{"compound": "InGaZnO4 (amorphous, quench rate = 3 K/ps)", "system": "O atom (bonded to 2 In and 3 Zn; to 2 In and 2 Zn without the defect; 2.77 Å from the defect) at an O vacancy (charge 0; the missing O was bonded to 1 In, 1 Ga and 2 Zn; nearest metals Zn at 1.4 Å, Zn at 1.7 Å, In at 2.3 Å, Ga at 2.7 Å and Ga at 3.1 Å)", "method": "DFT-r2SCAN", "remark": "not checked against measurements; a learned potential made the glass; includes a lasting rearrangement of the glass; with the core hole its sign may differ", "initial-state chemical shift of the O 1s binding energy from its mean in the defect-free film [eV]": -0.22, "initial-state chemical shift of the O 1s XPS binding energy from the same atom's defect-free value [eV]": -0.10}